{"formula": "InGa3Al4N8", "sg": "P1, triclinic", "xc": "BLYP", "remark": "doubtful: it includes the strain energy of another functional's geometry", "energy of mixing from GaAlN2 and InAlN2 in the Cm structure [meV/atom]": 15.62}